Computed values

Cl substituting for O in Ba2ZrTiO6 (Fm-3m) (1 in 24) was studied in r2SCAN (remark: doubtful), where its energy of substitution equals 4.0 eV.